Calculated properties

AsRhTi (#216), (110) slab, 10.3 Å thick layer by PBEsol (remark: doubtful: the gap is so narrow that the bands may be crossed or inverted) -> calculated smallest direct gap 0.022 eV
S₂Se₄Sn₂Zr (#12), nanosheet, 1 ML by rVV10 -> calculated smallest direct gap 0.549 eV
Sr₂Ta₂O₇ (strontium pyrotantalate) (#12) by GW (G0W0@r2SCAN) -> calculated smallest direct gap 6.382 eV [experiment: Sr2Ta2O7 (Cmcm): band gap = 4.5 eV]
Br₅ClCs₂Ti (#107), (100) slab, 7.5 Å thick layer by HSE06 -> calculated smallest direct gap 3.014 eV
S₅SnTeW₂ (#8), nanosheet, 1 ML by vdW-DF-C09 -> calculated smallest direct gap 0.565 eV
Bi₂CaO₄ (#43), (010) slab, 6.0 Å thick layer by HSE06 -> calculated smallest direct gap 3.585 eV
MgRbSb (#129) by HSEsol+SOC -> calculated smallest direct gap 1.482 eV, hole mass (harmonic mean over directions) 0.450 m_e
Pb2Ti3O8 (C2/m), (110) surface, 10.6 Å film by HSE06 -> calculated smallest direct gap 4.142 eV
ordered Hf₀.₈Zr₀.₂SSe (#8) by r2SCAN+D3(BJ) -> calculated smallest direct gap 1.047 eV
K2PtCl6-type rubidium hafnium chloride, (111) slab, 17.5 Å thick layer by TM -> calculated smallest direct gap 4.306 eV
Cd₂HgTe₃ (#31), (100) slab, 9.2 Å thick layer by mBEEF -> calculated smallest direct gap 1.324 eV
Ca2HgBr6 (C2/m) by r2SCAN+D3(BJ) -> calculated smallest direct gap 2.587 eV